Computed values

Within r²SCAN on HSE06 geometries, Ti on Hf's site next to Zr on Hf's site in monoclinic HfO2 (P21/c) (charge -2, spin 1, about C1 symmetry, nucleus: O with 3 Hf at 2.10 to 2.19 Å and 1 Ti at 2.25 Å, 2.25 Å from the atom with the most spin) (remark: in a test radical the isotropic part was over 25% off the all-electron value) is found to have a Fermi contact hyperfine coupling a_iso of ¹⁷O of -0.06 MHz and an anisotropic part b of the ¹⁷O hyperfine interaction (A∥ = a_iso + 2b) of -1.02 MHz.

Within HSE06 hybrid DFT, a N-on-O substitution next to a N-on-O substitution in theta-aluminium oxide (charge -1, spin 1/2, on the O site with 3 Al at a mean 1.79 Å and the O site with 3 Al at a mean 1.79 Å, about C2h symmetry, nucleus: O with 3 Al at 1.75 to 1.90 Å, 2.81 Å from the atom with the most spin, mean of 4 alike) (remark: this charge is never the stable one) is found to have a Fermi contact hyperfine coupling a_iso of ¹⁷O of -1.22 MHz, an anisotropic part b of the ¹⁷O hyperfine interaction (A∥ = a_iso + 2b) of -1.01 MHz, a nuclear quadrupole coupling constant of ¹⁷O of 2.96 MHz, an electric field gradient asymmetry parameter of 0.17, a net unpaired spin inside the atomic Voronoi polyhedron of 0.005 electrons and a p-orbital spin population in the atom's PAW sphere of 0.004 electrons.